First-principles data

(11-20)-oriented LiZnSnSbO6 surface (R3) by band alignment in G0W0 (on r2SCAN's bands) (remark: a learned potential puts a cut that couldn't be used 0.16 J/m² lower) → quasiparticle ionisation energy (IE) from G_0W_0 9.41 eV, depth of the G0W0 conduction band minimum below the vacuum level at the most stable surface 5.37 eV
Zn11SnTe8Se4 (P1) by DD-r2SCANH with spin-orbit coupling → theoretical E_gap 1.96 eV